Computed values

1. periclase (magnesium oxide), titanium-on-magnesium substitution neighboring a scandium-on-magnesium substitution (Ti_{Mg}–Sc_{Mg}), charge +1, spin 1, about C2v symmetry, nucleus: O with 1 Sc at 2.10 Å and 5 Mg at 2.13 to 2.14 Å, 3.6 Å from the atom with the most spin, mean of 2 alike: r2SCAN on HSE06 geometries (remark: in a test radical the isotropic part was over 25% off the all-electron value) a_iso(¹⁷O) -0.05 MHz, axial component of the ¹⁷O hyperfine tensor, (A∥ − A_iso)/2 -0.40 MHz
2. anatase TiO2 [I41/amd], Mn on Ti's site, charge -2, spin 5/2, about D2d symmetry, nucleus: O with 2 Ti at 1.86 to 1.87 Å and 1 Mn at 2.19 Å, 2.19 Å from the atom with the most spin, mean of 2 alike: r2SCAN on HSE06 geometries (remark: in a test radical the isotropic part was over 25% off the all-electron value) a_iso(¹⁷O) -8.50 MHz, axial component of the ¹⁷O hyperfine tensor, (A∥ − A_iso)/2 -1.13 MHz
3. zircon-type hafnium silicate, oxygen-site vacancy neighboring a lanthanum-on-hafnium substitution (V_{O}–La_{Hf}), charge -2, spin 1/2, about Cs symmetry, nucleus: O with 1 Si at 1.62 Å, 1 Hf at 2.08 Å and 1 La at 2.48 Å, 5.16 Å from the atom with the most spin, mean of 2 alike: r2SCAN on HSE06 geometries (remark: in a test radical the isotropic part was over 25% off the all-electron value) a_iso(¹⁷O) -9.81 MHz, axial component of the ¹⁷O hyperfine tensor, (A∥ − A_iso)/2 -2.19 MHz
4. monoclinic hafnium oxide [#14], interstitial oxygen neighboring a tin-on-hafnium substitution (O_{i}–Sn_{Hf}), charge +1, spin 1/2, about C1 symmetry, nucleus: O with 3 Hf at 2.07 to 2.13 Å and 1 O at 2.18 Å, 2.18 Å from the atom with the most spin: HSE06 a_iso(¹⁷O) -35.3 MHz, axial component of the ¹⁷O hyperfine tensor, (A∥ − A_iso)/2 -35.5 MHz, CQ(¹⁷O) -2.23 MHz, electric field gradient asymmetry parameter 0.48, integrated spin magnetization in the atom's Voronoi volume 0.208 electrons, s-orbital spin population in the atom's PAW sphere 0.006 electrons